Computed values

According to r2SCAN meta-GGA, Ca2Au4Zn3Ge (space group P-4m2, No. 115) has an average Bader charge of Ca of 1.48 e, an average Bader charge of Au of -1.00 e, an average Bader charge of Zn of 0.32 e and an average Bader charge of Ge of 0.06 e.
At the r²SCAN+rVV10 shifted to the HSE06 gap level, K2PmDyS4 (space group P2/m, No. 10) shows a long-wavelength refractive index of 2.17, an electronic contribution to the dielectric constant of 4.71, a refractive index n (λ = 589 nm) of 2.28, a Δn(λ → ∞) of 0.113, a birefringence Δn at 589 nm of 0.143 and an Abbe no. of 14.
At the r²SCAN+rVV10 level, Na4HgBi2 (space group R-3m, No. 166) shows a VB1–VB2 splitting of 0.00 eV.
According to r2SCAN meta-GGA, Ti3Tc2Ag (space group P4/mmm, No. 123) has an interband imaginary permittivity ε″ at 0.5 eV of 47, an interband imaginary permittivity ε″ at 0.75 eV of 33, an interband imaginary permittivity ε″ at 1 eV of 26, an interband imaginary permittivity ε″ at 1.25 eV of 28, an interband imaginary permittivity ε″ at 1.5 eV of 26 and an interband imaginary permittivity ε″ at 2 eV of 25.
At the r2SCAN meta-GGA level, Lu2CoAl3 (space group P6_3/mmc, No. 194) shows an incompressibility of 97 GPa.
At the r²SCAN+U shifted to the HSE06 gap level, SrW2O6 (space group C2/m) shows a refractive index at 14° from [001] at a wavelength of 589 nm of 2.00, a n (E ∥ b, λ = 589 nm) of 2.54 and a principal refractive index at 589 nm (16° from a) of 2.98.
At the r²SCAN+rVV10 level, Ba3RhZn (space group Pmmn, No. 59) shows a barium 5d density of states at the Fermi energy per eV per barium atom of 1.18, a rhodium 4d density of states at the Fermi energy per eV per rhodium atom of 0.37 and a zinc 3d density of states at the Fermi energy per eV per zinc atom of 0.009.
According to r2SCAN meta-GGA, CaMoB4 (space group P6/mmm, No. 191) has a calcium 3d density of states at the Fermi energy per eV per calcium atom of 0.15, a molybdenum 4d density of states at the Fermi energy per eV per molybdenum atom of 0.54 and a boron 2p density of states at the Fermi energy per eV per boron atom of 0.10.
At the r2SCAN meta-GGA level, CoNi7 (space group P-6m2, No. 187) shows an interband imaginary permittivity ε″ at 3 eV of 11 and an interband imaginary permittivity ε″ at 5 eV of 3.8.
According to HSE06 hybrid DFT, Sr3TeO4I2 (space group Amm2) has a computed minimum direct energy gap of 4.59 eV, a computed Eg (with SOC) of 4.17 eV and a computed spin-orbit-corrected direct band-gap energy of 4.28 eV.
According to r2SCAN meta-GGA, the 193Ir Mössbauer parameters of Mg3IrIn (space group P2_1/m, No. 11) has an Ir isomer shift relative to Ir metal of 0.03 mm/s.
According to r2SCAN meta-GGA, NaCl-type ThP has an interband imaginary permittivity ε″ at 3 eV of 5.7 and an interband imaginary permittivity ε″ at 5 eV of 11.